Computed values

Crystal; Symmetry; Functional; Average Bader charge of Tl [e]; Average Bader charge of Fe [e]; Average Bader charge of Np [e]; Average Bader charge of O [e]
TlFeNpO6; P-31c; r2SCAN+U; 1.74; 1.92; 2.83; -1.08